Computed values

At the r²SCAN + SOC level, mobile holes (h⁺) in titanite (CaTiSiO5) [C2/c] shows a Seebeck coefficient at 600 K and a carrier concentration of 1e+18 cm⁻³ of 810 uV/K, a Seebeck coefficient at 600 K and a carrier concentration of 1e+19 cm⁻³ of 612 uV/K, a Seebeck coefficient at 600 K and a carrier concentration of 1e+20 cm⁻³ of 414 uV/K and a Seebeck coefficient at 600 K and a carrier concentration of 1e+21 cm⁻³ of 221 uV/K.
According to HSE06 + SOC, free carriers (electrons) in K5Te3 [I4/m] has a Seebeck coefficient at 600 K and a carrier concentration of 1e+18 cm⁻³ of -567 uV/K, a Seebeck coefficient at 600 K and a carrier concentration of 1e+19 cm⁻³ of -381 uV/K and a Seebeck coefficient at 600 K and a carrier concentration of 1e+20 cm⁻³ of -175 uV/K.